According to r²SCAN+rVV10, Ba5TeS4 in C2/m (at 300 K) has a κ_L of 2.9 W/(m K), a κ_L (isotopically pure) of 2.9 W/(m K), a phonon thermal conductivity for a grain size of 100 nm of 1.8 W/(m K), a thermal diffusivity due to phonons of 2.5 mm²/s, an isochoric volumetric heat capacity of 1.16 MJ/(m³ K) and a heat-capacity-weighted anharmonic linewidth-to-frequency ratio in percent of 2.8.
According to r²SCAN+rVV10, La3Au3Bi4 in I-43d (absolute temperature 600 K) has a κ_L of 0.83 W/(m K), a κ_L (isotopically pure) of 0.83 W/(m K), a phonon thermal conductivity for a grain size of 100 nm of 0.63 W/(m K), a thermal diffusivity due to phonons of 0.55 mm²/s, an isochoric volumetric heat capacity of 1.50 MJ/(m³ K) and a heat-capacity-weighted anharmonic linewidth-to-frequency ratio in percent of 3.2.
According to r2SCAN meta-GGA, Ba2Si in Fm-3m (absolute temperature 300 K) has a κ_L of 3.9 W/(m K), a κ_L (isotopically pure) of 4.0 W/(m K), a phonon thermal conductivity for a grain size of 100 nm of 2.5 W/(m K), a thermal diffusivity due to phonons of 4.1 mm²/s, an isochoric volumetric heat capacity of 0.95 MJ/(m³ K) and a heat-capacity-weighted anharmonic linewidth-to-frequency ratio in percent of 3.7.
At the r2SCAN meta-GGA level, GdLu3S6 in P21/m (at 300 K) shows an a-axis phonon thermal conductivity κ_ph of 2.2 W/(m K), a κ_L along b of 4.3 W/(m K) and a lattice thermal conductivity along the c axis of 3.1 W/(m K).
At the r2SCAN meta-GGA level, PrB2O4Cl in P-1 (at 600 K) shows an a-axis phonon thermal conductivity κ_ph of 5.1 W/(m K), a κ_L along b of 1.8 W/(m K) and a lattice thermal conductivity along the c axis of 1.1 W/(m K).
According to r²SCAN+rVV10, alpha-Hg2MoO4 (absolute temperature 300 K) has an a-axis phonon thermal conductivity κ_ph of 2.3 W/(m K), a κ_L along b of 1.0 W/(m K) and a lattice thermal conductivity along the c axis of 2.5 W/(m K).
At the r2SCAN meta-GGA level, HfH2S in R3m (absolute temperature 300 K) shows a κ_L of 31 W/(m K), a κ_L (isotopically pure) of 32 W/(m K), a phonon thermal conductivity for a grain size of 100 nm of 15 W/(m K), a thermal diffusivity due to phonons of 15 mm²/s, an isochoric volumetric heat capacity of 2.05 MJ/(m³ K) and a heat-capacity-weighted anharmonic linewidth-to-frequency ratio in percent of 1.1.
At the r2SCAN meta-GGA level, Zn2GeSiN4 in I-42m (absolute temperature 300 K) shows an a-axis phonon thermal conductivity κ_ph of 61 W/(m K), a κ_L along b of 61 W/(m K) and a lattice thermal conductivity along the c axis of 58 W/(m K).
At the r²SCAN+U level, NaMnO2 in Pmmn (at 300 K) shows a κ_L of 12 W/(m K), a κ_L (isotopically pure) of 12 W/(m K), a phonon thermal conductivity for a grain size of 100 nm of 8.8 W/(m K), a thermal diffusivity due to phonons of 4.0 mm²/s, an isochoric volumetric heat capacity of 3.04 MJ/(m³ K) and a heat-capacity-weighted anharmonic linewidth-to-frequency ratio in percent of 2.4.
At the r2SCAN meta-GGA level, SrGa2S4 in I422 (at 600 K) shows a κ_L of 1.8 W/(m K), a κ_L (isotopically pure) of 1.8 W/(m K), a phonon thermal conductivity for a grain size of 100 nm of 1.5 W/(m K), a thermal diffusivity due to phonons of 1.0 mm²/s, an isochoric volumetric heat capacity of 1.70 MJ/(m³ K) and a heat-capacity-weighted anharmonic linewidth-to-frequency ratio in percent of 5.6.
According to r²SCAN+rVV10, EuPSe3 in P21/c (absolute temperature 600 K) has a κ_L of 0.64 W/(m K), a κ_L (isotopically pure) of 0.64 W/(m K), a phonon thermal conductivity for a grain size of 100 nm of 0.55 W/(m K), a thermal diffusivity due to phonons of 0.41 mm²/s, an isochoric volumetric heat capacity of 1.57 MJ/(m³ K) and a heat-capacity-weighted anharmonic linewidth-to-frequency ratio in percent of 4.5.
At the r²SCAN+U level, CoFeAlO4 in P4122 (absolute temperature 600 K) shows a κ_L of 8.4 W/(m K), a κ_L (isotopically pure) of 8.4 W/(m K), a phonon thermal conductivity for a grain size of 100 nm of 5.2 W/(m K), a thermal diffusivity due to phonons of 2.2 mm²/s, an isochoric volumetric heat capacity of 3.75 MJ/(m³ K) and a heat-capacity-weighted anharmonic linewidth-to-frequency ratio in percent of 3.0.